{"formula": "reaction NiCp(NO)* → Ni(NO)* + (Cp)* on Al/Ni-terminated NiAl(110) precovered with 10.7 H per nm²", "case": "0.94 nm² cell", "xc": "r2SCAN+rVV10//rev-vdW-DF2", "remark": "the same calculation in rev-vdW-DF2 missed its lab check on clean surfaces' barriers; the barrier may be too high, as the path starts above the reactants' lowest state; the saddle has no imaginary mode on a rigid slab; the layer rearranges into a higher form than its reference, and a lower one may exist", "transition-state level on the energy profile, with the gas-phase reactant as zero [eV]": 1.50}
{"formula": "gas-phase dissociative ionization e⁻ + RhCp(NCMe) → RhCp⁺ + MeCN + 2 e⁻", "case": "NCMe: acetonitrile", "xc": "r2SCAN-D4//ωB97X-D3(BJ)", "remark": "not checked against measurements", "E_th (thermochemical, 0 K) [eV]": 8.40}
{"formula": "acetic acid adsorbed on fluorinated wurtzite ZnO(0001), with 5.6 bridging F per nm²", "case": "coverage 0.92 per nm², intact", "xc": "rev-vdW-DF2//r2SCAN+rVV10", "remark": "not checked against measurements; the slab has an unscreened polarization field; at best metastable, as a reacted form is lower in r2SCAN+rVV10", "binding energy to the surface (negative if bound) [eV]": -1.39}
{"formula": "single phosphorus atom on the (100) face of rhodium", "xc": "transition-state theory on RPBE with r2SCAN+rVV10's prefactor", "remark": "the same calculation in r2SCAN+rVV10 missed its lab check on barriers", "site-to-site jump frequency per path along the easiest direction at 25 °C [s⁻¹]": 7.2e-10, "site-to-site jump frequency per path along the easiest direction at 100 °C [s⁻¹]": 1.8e-05, "site-to-site jump frequency per path along the easiest direction at 250 °C [s⁻¹]": 1.9, "site-to-site jump frequency per path along the easiest direction at 400 °C [s⁻¹]": 1200}